DFT (r2SCAN) predicts that the (11-20) Ba3NiO4 surface in R3c has an E_surf of 0.76 J/m².